First-principles data

B3LYP-D4/C-PCM predicts that In(OH)<sub>2</sub>(H<sub>2</sub>O)-OGa(OH)<sub>2</sub>(H<sub>2</sub>O) in water (before any attack on the bond shown by the dash, its lowest tautomer has a proton moved) has an indium–oxygen separation along the bond to the leaving group of 2.148 angstrom.